Computed values

At the LDA level, ordered GeS0.25Se0.75 (space group P-1, #2) shows an average electron effective mass of 0.25 m0. According to MS2, ScTaO4 (space group P-4m2, #115) (in the YTaO4 lattice) (remark: doubtful) has an average electron effective mass of 0.71 m0. At the r²SCAN level, YSc4GaN6 (space group Cm, #8) (-0.5% (100) biaxial strain) shows an average electron effective mass of 0.30 m0. According to LDA, BP (space group P-6m2) (+2% biaxial strain in the (0001) plane) has an average electron effective mass of 0.31 m0. Experimentally, unstrained BP (zincblende, F-43m) has an electron mass of 0.67 m_e (300 K). According to LDA, Mg5ZnO6 (space group C2/m, #12) has an average electron effective mass of 0.33 m0. According to optB88-vdW, HfSnS4 (space group P-3m1) (+0.8% uniaxial strain along [11-20]) (remark: doubtful) has an average electron effective mass of 0.47 m0. At the WC level, rhombohedral In2O3 (+4.5% shear deformation between [1-100] and [0001]) shows an average electron effective mass of 0.15 m0. When unstrained In2O3 (Ia-3) is measured, the electron mass is 0.3 m_e (density-of-states). At the GLLB-SC level, GeSi5C6 (space group Cm) (remark: doubtful) shows an average electron effective mass of 0.31 m0. According to GGA-PBEsol, CsPbBrCl2 perovskite (space group P4/mmm, #123) ([001] axis strained uniaxially by +1.5%) has an average electron effective mass of 0.21 m0. According to GGA-PBE, Mg2Be2TeSe3 (space group R3m) has an average electron effective mass of 0.19 m0. At the GGA-PBE level, Y3AlO6 (space group Cm) shows an average electron effective mass of 0.48 m0. According to GGA-PBE, Ta2VNbO10 (space group Amm2, #38) (at 5 GPa) (remark: doubtful) has an average electron effective mass of 1.44 m0.